When Sr4AgCu3 in No. 25 (-1% strain applied along the [100] axis) is calculated with PBEsol, the calculated energy gap is 0.00 eV.
When MgSc2SiO6 in No. 148 is calculated with HSE06, the calculated energy gap is 6.44 eV.
When K2MoO4 in No. 227 is calculated with HLE17, the calculated energy gap is 4.65 eV.
When Ba4Sr3MgGe4 in No. 6 is calculated with HSE06, the calculated energy gap is 0.48 eV.